Task: estimate the DFT-PBEsol result for migration of the gold interstitial in wurtzite AlN (path: the lowest for long-range travel within one plane, charge -1) (remark: not checked against measurements).
Answer: migration barrier 0.49 eV

Q: What does LAK on r²SCAN geometries give for an O atom (bonded to 1 In and 2 Ga; 2.73 Å from the defect) at an O vacancy (charge +2; the missing O was bonded to 2 In and 1 Zn; nearest metals In at 2.2 Å, Zn at 2.5 Å, Ga at 2.9 Å, In at 3.4 Å and Zn at 3.5 Å) in amorphous InGaZnO4 quenched at 3 K/ps (remark: such values missed their lab check; a learned potential made the glass)?
A: The C_Q(¹⁷O) is 5.24 MHz.

Task: estimate the optB88-vdW//r²SCAN+rVV10 result for the reaction O-H* + Hf(NMe2)4 → O-Hf(NMe2)3* + HNMe2 (Hf(NMe2)4 = tetrakis(dimethylamido)hafnium) at a full inhibitor layer of 1,2,4-triazole (bound by triazole + OH* → C2H2N3* + H2O; 4.2 per nm²) on amorphous HfO2 surface with an OH density of 6.7 nm⁻² (1.19 nm² surface unit cell) (remark: not checked against measurements; a surface atom is drawn up, over an unknown barrier; one patch of a glass that a learned potential made).
Answer: reaction energy before product desorption, relative to the separated reactants -0.60 eV and reaction energy from the separated reactants to the separated products -0.27 eV

Task: estimate the r²SCAN-D4//PBE0-D3(BJ) result for the gas-phase reaction Fe(nacnac)3 → Fe(nacnac)2 + nacnac (nacnac: N,N'-dimethyl-2,4-pentanediiminato) (remark: not checked against measurements; the functionals disagree widely; a ground state's spin is unsure).
Answer: DH_298 (bond dissociation enthalpy) 174.7 kJ mol⁻¹

Task: estimate the RPBE//rev-vdW-DF2 result for Al(C2H5)Br2(ads) → Al(C2H5)Br(ads) + Br(ads) on Al-terminated Al3Ta(110) (remark: this method puts whole depositions too far uphill).
Answer: reaction energy at infinite separation of the adsorbed species 0.30 eV

Q: What does RPBE give for the hop of a host Al atom into an adjacent Al vacancy in CuAl2 (I4/mcm, #140) (d = 2.7 Å, Δ(x, y, z) = (-0.32, -0.32, 0) in fractional coordinates) (remark: not checked against measurements)?
A: The energy barrier Eb is 0.42 eV.

Task: estimate the RPBE on rescaled r²SCAN geometries result for a freestanding [111]-oriented nanowire, 0.75 nm in diameter, of Al (Fm-3m, #225) (19 atoms/cell, 300 K, I ∥ wire axis) (remark: not checked against measurements).
Answer: ballistic conductance Gb with EF shifted by -0.2 eV 1.64 G₀, ballistic conductance Gb with EF shifted by -0.1 eV 3.33 G₀, ballistic conductance Gb with EF shifted by +0.1 eV 5.03 G₀ and ballistic conductance Gb with EF shifted by +0.2 eV 3.80 G₀

Task: estimate the DFT-PBEsol result for a Mg adatom on Mo(110) (remark: the same calculation in r2SCAN+rVV10 missed its lab check on metal adatoms).
Answer: adsorption energy relative to the free atom (negative = bound) -2.198 eV

Task: estimate the rev-vdW-DF2 result for BN adsorbed on Si-terminated TaSi2(10-12).
Answer: nearest-neighbour B_ads–Si_surf distance 2.14 Å, nearest-neighbour B_ads–Ta_surf distance 2.39 Å, nearest-neighbour N_ads–Si_surf distance 1.81 Å, nearest-neighbour N_ads–Ta_surf distance 2.23 Å and B-N bond length of the adsorbed species 1.42 Å

Task: estimate the dielectric-dependent range-separated hybrid r²SCAN result for As_S defect in a free-standing 1T-SnS2 monolayer (remark: such values missed their lab check).
Answer: trap level Et − Ev (+1/−1) 1.80 eV, trap depth Ec − Et (+1/−1) 1.79 eV and charge-state transition energy E(+1/-1) on the absolute vacuum scale -6.23 eV

Q: What does a collision-limit estimate on r²SCAN-D4//PBE0-D3(BJ) give for the gas-phase reaction TaCl4(OSiH3) → TaCl3(OSiH3) + Cl (remark: not checked against measurements)?
A: The upper limit of log10 k∞ (k∞ in s⁻¹) at 200 °C is -25.1, the upper limit of log10 k∞ (k∞ in s⁻¹) at 300 °C is -17.7 and the upper limit of log10 k∞ (k∞ in s⁻¹) at 400 °C is -12.5.

Task: estimate the ωB97M-V//r²SCAN+rVV10 with a CCSD(T) cluster correction result for the reaction SiHCl(g) → SiHCl* (addition to dangling bonds; one Si atom bonds to the bare site) at a bare Si atom at a step's edge on 4H-SiC(000-1) with single-bilayer steps and hydrogen passivation everywhere but the reaction site (with an H-terminated Si neighbour, 2.62 nm² supercell) (remark: not checked against measurements).
Answer: reaction energy relative to the separated reactants -2.21 eV

Q: What does r²SCAN+rVV10 give for layered hexagonal (held flat) AlN with La on 8.33% of the cation sites (clamped to the wurtzite phase's (0001) plane at -3% biaxial strain, one quasi-random Al44La4N48 cell)?
A: The Bader charge of Al (average) is 2.49 e, the Bader charge of La (average) is 1.79 e and the Bader charge of N (average) is -2.44 e.

Task: estimate the CCSD(T)//ωB97X-D3(BJ) result for the gas-phase dissociative electron attachment e⁻ + CH2OMe → OCH3⁻ + CH2 (parent molecule: methoxymethyl radical) (remark: not checked against measurements).
Answer: thermodynamic threshold energy at 0 K 2.60 eV

Task: estimate the LAK result for carbon on oxygen's site in a stack of monoclinic HfO2(010) sandwiched between TiN(001) electrodes (monoclinic HfO2 region, 9.3 Å away from the last atomic plane of the electrode at interface 1, bonded to 3×Hf, 9.4×10¹³ cm⁻²) (remark: one site in one model; includes a wider rearrangement of the stack; a lone defect's would differ; not checked against measurements).
Answer: ΔE_form (Fermi level of the electrode, bulk graphite and O2 molecule references) 7.25 eV

Q: What does r²SCAN with HSE06 band edges give for the copper interstitial in C40 MoSi2 (chemical potentials referenced to the elemental phases) (remark: an unsure finite-size correction; a lower state may be missing; not checked against measurements)?
A: The defect formation energy E^f for a mid-gap Fermi level is 3.85 eV and the thermodynamically stable charge state at EF = E_VBM + Eg/2 is 1 e.